Simulation summary

gas-phase dissociative electron attachment e⁻ + Ga(C5Me5)Me2 → GaMe2⁻ + C5Me5 | ωB97M-V//ωB97X-D3(BJ) (remark: not checked against measurements) | thermochemical threshold energy at 0 K 1.70 eV